First-principles data

Task: estimate the TASK result for interstitial H in the Si2N2O/Si(001) interface region (interface 1, 8.4 Å deep in Si, 2 bonded Si neighbours when charged +1, 1 when charged -1) (remark: one site in one model; a metastable level in HSE06; the same calculation in HSE06 missed its lab check).
Answer: E(+1/0) − EV, with EV of Si 0.76 eV and E(0/-1) − EV, with EV of Si 0.57 eV